Task: estimate the r²SCAN+rVV10 result for wz-AlN containing Mg and Zr at overall cation-site fractions of 25% and 25%, with the dopants arranged in unbroken columns along [0001] (no external stress, supercell composition Al24Mg12Zr12N48).
Answer: mean Bader net atomic charge on aluminum 2.49 e, mean Bader net atomic charge on magnesium 1.70 e, mean Bader net atomic charge on zirconium 2.30 e and mean Bader net atomic charge on nitrogen -2.25 e